r²SCAN run on MgZnO2 (Pmc2₁) with 12.5% Nb substitution for Mg (2.6×10²¹ cm⁻³), ordered alloy, periodic array of neutral dopants, at the undoped r2SCAN lattice, site symmetry m (remark: not checked against measurements) finished: average Nb nearest-neighbor distance = 2.058 Å, smallest first-neighbour distance around niobium = 2.022 Å, longest Nb nearest-neighbor bond length = 2.159 Å, deviation of the niobium position from the ideal site = 0.33 Å, net magnetic moment per dopant = 2.06 μB, mean nearest-neighbour distance at the substitution site in the pristine host = 1.964 Å